Calculations on the reaction O-H* + O-W(NtBu)2(NMe2)* → (O)2W(NtBu)2* + HNMe2 (later ligand exchange; following O-H* + W(NtBu)2(NMe2)2 → O-W(NtBu)2(NMe2)* + HNMe2; the grafted W is bonded to one O of the surface) on amorphous SiO₂ with an areal OH density of 4.1 groups/nm² (surface supercell of 1.45 nm²) with r2SCAN+rVV10 (remark: this method missed its lab check on barriers; may be largely strain; one patch of a glass that a learned potential made) yield a forward reaction barrier, Ea,fwd of 0.70 eV, a reverse activation energy from the adsorbed products of 0.71 eV and an overall activation energy, largest rise from any state to a later one, with desorption included of 0.77 eV.
Calculations on the reaction HCOOH → CHO2* + H* (by C-H scission) on bare Mo(110) (1.12 nm² cell) with optB88-vdW//r2SCAN+rVV10 (remark: r2SCAN+rVV10 missed its lab check on barriers) yield an activation barrier relative to the adsorbed state of 0.49 eV and an ETS − E(separated reactants) of -1.22 eV.
Calculations on the reaction Si2H5* → SiH2* + SiH3* (decomposition of an adsorbed fragment; the group's SiH3 moves to a surface Si atom that is three or more bonds from its site, and its Si atom bonds to a surface Si atom that is two bonds from its site) at the two atoms of one dimer (Si-Si2H5 and Si-H) on Si(001)-(2×1), bare except at the reaction site (surface supercell of 2.36 nm²) with r2SCAN+rVV10 (remark: this method missed its lab check on barriers; a state with two lone dangling bonds may have a lower, spin-polarized form; other bonds change too) yield a forward reaction barrier, Ea,fwd of 1.47 eV and an activation energy for the back reaction of 2.21 eV.
Calculations on the reaction AsH3(g) → AsH2* + H* (dissociative adsorption; AsH2 goes to the Ge atom and H to the Si atom) at the two atoms of one dimer (bare Si and bare Ge) on clean Si₀.₅Ge₀.₅(001)-(2×1) surface, pseudomorphically strained to Si (−2.0% strain) (surface supercell of 2.36 nm²) with HSE06-D3(BJ)//r2SCAN+rVV10 (remark: r2SCAN+rVV10 missed its lab check on barriers; a higher saddle may lie on the way; one random arrangement of the alloy; the adsorbed state is at another site) yield an Ea from the adsorbed state of 1.28 eV.
With r2SCAN+rVV10, we obtain for the etch step (*N)2SiF2 + HF(g) + HF(g) → (*N)SiF3 + *NH + HF(g) (HF breaking the Si-N back bond, with a second HF as the proton's relay; once the site has reacted with 1 HF) on amorphous Si3N4 with 4.3 F and 4.3 NH per nm² (at the Si that starts bonded to F at 1.58, F at 1.58, N at 1.72 and N at 1.74 Å, whose 1.72 Å bond breaks, 1.16 nm² cell) (remark: this method missed its lab check on barriers; its edge-sharing tetrahedra may be unusually reactive; one patch of a glass that a learned potential made; one site of one small amorphous model; the saddle covers only part of the step; the surface is metastable, as it has a lower form) an Ea (from the adsorbed state) of 0.76 eV, a relative TS energy (separated reactants = 0) of -0.27 eV and a reverse activation energy relative to the adsorbed products of 1.60 eV.
Calculations on the reaction NiCp2 → Ni(C5H5)* + C5H5* (NiCp2 = bis(cyclopentadienyl)nickel) on clean Ru(0001) surface (supercell area of 1.01 nm²) with RPBE//r2SCAN+rVV10 (remark: r2SCAN+rVV10 missed its lab check on barriers; a higher saddle may lie on the way; crowded by its periodic images; the adsorbed molecule has a nearly broken bond) yield an activation barrier relative to the adsorbed state of 0.26 eV.
With rev-vdW-DF2//r2SCAN+rVV10, we obtain for the reaction BuPO3H2 → O2P(OH)Bu* + H* (by O-H scission; BuPO3H2 = butylphosphonic acid) on a-HfO₂ slab with 6.7 surface OH per nm² (supercell area of 1.19 nm²) (remark: r2SCAN+rVV10 missed its lab check on barriers; a lower path may exist; one patch of a glass that a learned potential made) an activation barrier relative to the adsorbed state of 0.00 eV and an ETS − E(separated reactants) of -1.91 eV.